With HSE06 hybrid DFT, we obtain for tellurium-site bromine (Br(Te)) in CdAg₂SiS₃Te in Cm (site fraction 1/4) (remark: doubtful) a net spin magnetisation per cell of 0.250 Bohr magnetons and a max. atomic spin moment m_s of 0.058 Bohr magnetons.
Calculations on zirconium-site scandium (Sc(Zr)) (6-fold site) in zirconium iron antimonide (Zr₁₀FeSb₅) in C2 (site fraction 1/20) with optPBE-vdW (remark: doubtful) yield a net spin magnetisation per cell of 2.829 Bohr magnetons.